Calculated properties

DFT-PBE run on BaSrZr2O6 [P4/mmm], -1.6% biaxial strain in the (110) plane finished: volume per atom = 14.6 Å³/atom